Calculations on Cd5Cu in Pmmm with DFT (PBEsol) yield a bulk modulus K of 67 GPa.